[DFT (PBEsol)] NiPdIr₂Si₄ in Pm, No. 6: average distance d_avg from Si to the 8 nearest atoms = 2.518 angstrom